With optB86b-vdW, we obtain for rhombohedral Hf2Mn3Fe (R-3m) (-1% uniaxial strain parallel to [0001]) a mean density of states in a window of roughly ±0.2 eV centred on E_F of 0.973 states/eV per atom, a spin polarization around the Fermi energy of 10.25 % and a largest atomic spin magnetic moment of 1.433 Bohr magnetons.

With GGA-PBEsol, we obtain for YAgSSe (P21) (remark: doubtful) a low-frequency dielectric constant of 18.

With r²SCAN, we obtain for monoclinic YSi (P21/m) an atomic volume of 22 Å³ per atom.

Calculations on tetragonal Sc4Nb4SnGe3 (I4mm) with r²SCAN yield a mean density of states in a window of roughly ±0.4 eV centred on E_F of 0.728 states/eV per atom and a highest phonon frequency at q = 0 for the cell used in the calculation of 263.1 cm⁻¹.

In experiments on unstrained GaSe (ε, P-6m2), the highest zone-centre phonon is 308 cm⁻¹ (298 K, A1' mode, Raman). With r²SCAN+D3(BJ), we obtain for δ-GaSe (P63mc) (+1% uniaxial strain parallel to [11-20]) (remark: without LO-TO splitting) a top zone-centre optical mode of 309 cm⁻¹.

Calculations on rhombohedral BaSrNF (R3m) with MS0 yield an atomic volume of 21 Å³ per atom.

With r²SCAN, we obtain for Ag3As (Pmmn) a theoretical density of 9.298 g/cm3, a mean nearest-neighbour (NN) spacing of 2.873 Å, a lattice parameter a of 4.756 Å, a b-axis lattice constant of 5.798 Å, a lattice parameter c of 5.162 Å and an average of the 12 shortest interatomic distances from the As site of 2.931 Å.

With HSE, we obtain for cubic Co3Ni (Pm-3m) (at 6 GPa) a magnetization M of 1.5 Bohr magnetons per atom.

With HSE, we obtain for Y3Sc3PtSi2 (P-62m) a theoretical bandgap of 0.0 eV.

With PET-OMAD-S (machine-learned potential), we obtain for Ga5PBi2Sb2 (R3m) (remark: without LO-TO splitting) a top zone-centre optical mode of 331 cm⁻¹.

With optPBE-vdW, we obtain for tetragonal YCu6Sb (P4/mmm) an atomic volume of 16 Å³ per atom.

With rMS-RPBEl, we obtain for La3Au3Bi2SbH3 (R3) an atomic volume of 22 Å³ per atom.

Calculations on rhombohedral SrNiF6 (R-3m) with GGA-PBEsol yield a heat of formation of -2.4 eV atom⁻¹.

With TASK, we obtain for NaTe (P63/mmc) a mean density of states in a window of roughly ±0.4 eV centred on E_F of 0.410 states/eV per atom.

With DFT-LDA, we obtain for tetragonal NaInI4 (I-4) (remark: doubtful: it relaxed to a cell whose proportions differ from the given one's by over 8%) a m_e* of 0.48 mₑ.

With r²SCAN+D4, we obtain for trigonal Cs2LaAgI6 (P-3m1) a harmonic average of the effective mass of holes over crystal directions of 1.232 mₑ.

With MACE-MPA-0 (machine-learned potential), we obtain for cubic WMo2Mn (F-43m) a lowest zone-center optical phonon frequency (negative if imaginary) of 164.8 cm⁻¹.

Calculations on tetragonal Zn4O3S (I-42m) (at 12 GPa) with DD-r²SCANH yield a theoretical minimum direct band gap of 3.196 eV.

Calculations on monoclinic Hg2Zn2Se3Te (Cm) (fixed Cd2Zn2Se3Te cell) with PET-OMAD-S (machine-learned potential) (remark: without LO-TO splitting) yield a top zone-centre optical mode of 214 cm⁻¹.

With PET-OMat-S (machine-learned potential), we obtain for tetragonal AgCu2InS4 (I-42m) a heat of formation of -0.3 eV atom⁻¹.

Calculations on tetragonal BaRh2P2 (I4/mmm) with r²SCAN+D3(BJ)+SOC yield a mean density of states in a window of roughly ±0.2 eV centred on E_F of 0.633 states/eV per atom.

Calculations on cubic Cs2PtF6 (Fm-3m) with GGA-PBEsol yield an atomic volume of 20 Å³ per atom.

Calculations on tetragonal GaAlN2 (P4/mmm) (+3% axial strain along [100] at fixed cross-section) with PET-MAD-S 1.6+D3(BJ) (machine-learned potential) yield a strain energy of 13.32 meV/atom and a σ (uniaxial, tension positive) of 15.85 GPa.

Calculations on MgLaAgP2 (P3m1) (on the lattice of MgLaAuP2) with PBE0 yield a theoretical minimum direct band gap of 2.688 eV.